perovskite KTO, +2% biaxial strain in (001), no Poisson relaxation by DFT-PBE → lowest zone-center optical phonon frequency (negative if imaginary) -210.9 1/cm
MgZnO2 [R-3m], +4.5% uniaxial strain along [0001] by DFT-PBE → lowest zone-center optical phonon frequency (negative if imaginary) 127.5 1/cm, mean high-frequency relative permittivity 4.160
NbCaAsO6 [P312], at the lattice parameters of PbNbAsO6 by DFT-PBE → lowest zone-center optical phonon frequency (negative if imaginary) 24.54 1/cm, mean high-frequency relative permittivity 4.192, n_∞ (orientational average) 2.047, n_e − n_o -0.414
PdCoFe2 [P4/mmm], -4.5% biaxial strain in (001), no Poisson relaxation by PET-OMat-S (machine-learned potential) → lowest zone-center optical phonon frequency (negative if imaginary) 136.0 1/cm
AlScN2 [P4/mmm] by DFT (LDA) → lowest zone-center optical phonon frequency (negative if imaginary) 201.7 1/cm
CuSbS2 [R-3m] by DFT-PBEsol → lowest zone-center optical phonon frequency (negative if imaginary) 21.84 1/cm
NbIr3 [Pm-3m] by PET-OMat-S (machine-learned potential) → lowest zone-center optical phonon frequency (negative if imaginary) 128.5 1/cm
CrF2 (chromium(II) fluoride) [P2_1/c] by DFT (LDA) → lowest zone-center optical phonon frequency (negative if imaginary) 59.83 1/cm
zincblende cadmium telluride [F-43m], (111) biaxial strain, ε = +3% by DFT-PBEsol → lowest zone-center optical phonon frequency (negative if imaginary) 130.8 1/cm
TaSiC2 [P6_3mc] by PET-OMAD-S (machine-learned potential) → lowest zone-center optical phonon frequency (negative if imaginary) 56.02 1/cm
Al2ScInN4 [R-3m] by PET-OMat-S (machine-learned potential) → lowest zone-center optical phonon frequency (negative if imaginary) 110.7 1/cm
Co4GeSi3 [P2_1] by SevenNet-l3i5 (machine-learned potential) → lowest zone-center optical phonon frequency (negative if imaginary) 110.6 1/cm
L10 ZnPt, +1% biaxial strain in (001), no Poisson relaxation by SevenNet-l3i5 (machine-learned potential) → lowest zone-center optical phonon frequency (negative if imaginary) 126.9 1/cm
SiGe [Pmma], (010) biaxial strain, ε = -1% by DFT-PBE → lowest zone-center optical phonon frequency (negative if imaginary) 97.99 1/cm
CuAu-ordered GaInSb2 [P-4m2] by DFT-PBE → lowest zone-center optical phonon frequency (negative if imaginary) 43.93 1/cm
NiRhMnSi [F-43m] by RPBE → lowest zone-center optical phonon frequency (negative if imaginary) 145.1 1/cm
BiSb [R3m] by PET-OMat-S (machine-learned potential) → lowest zone-center optical phonon frequency (negative if imaginary) 98.53 1/cm
ZrHfN2 [Pmmn] by PET-OMat-S (machine-learned potential) → lowest zone-center optical phonon frequency (negative if imaginary) 129.0 1/cm
SiGe7 [Pmm2] by SevenNet-l3i5 (machine-learned potential) → lowest zone-center optical phonon frequency (negative if imaginary) 73.55 1/cm
MgPbSSe [R3m] by AM05 → lowest zone-center optical phonon frequency (negative if imaginary) 75.17 1/cm
Ti3YN4 [Pm-3m] by PET-OMat-S (machine-learned potential) → lowest zone-center optical phonon frequency (negative if imaginary) 158.3 1/cm
GeSi3 [Pmn2_1], (001) biaxial strain, ε = +1.5% by DFT (LDA) → lowest zone-center optical phonon frequency (negative if imaginary) 96.09 1/cm
GaAlSc2O6 [R3] by PET-OMat-S (machine-learned potential) → lowest zone-center optical phonon frequency (negative if imaginary) 185.8 1/cm
CdHF [F-43m] by DFT-PBEsol → lowest zone-center optical phonon frequency (negative if imaginary) 225.7 1/cm, mean high-frequency relative permittivity 5.293, n_∞ (orientational average) 2.301, n_e − n_o 0.000